Simulation summary

r2SCAN + transition-state theory with r2SCAN vibrations run on W surface vacancy of Si-terminated WSi2(112) in the C11b structure, most stable rearrangement of the surface atoms found with 1×1 periodicity (remark: this method missed its lab check on pure metals' adatoms; its lowest form is Si vacancy plus W vacancy plus Si adatom; a lower path may exist; may depend on the cell's size; this form of the face wouldn't be stable in equilibrium; may not be converged with the cell's size) finished: log10 surface mass diffusivity δD [cm³/s], stoichiometric crystal, [11-1] direction, 100 °C = -86.4, log10 surface mass diffusivity δD [cm³/s], stoichiometric crystal, [11-1] direction, 300 °C = -58.8, log10 surface mass diffusivity δD [cm³/s], stoichiometric crystal, [11-1] direction, 400 °C = -51.2